[DFT-PBE] PtFe [Pm-3m], on the lattice of CoFe (remark: without LO-TO splitting): highest phonon wavenumber at q = 0 (without LO–TO splitting) = 282 cm⁻¹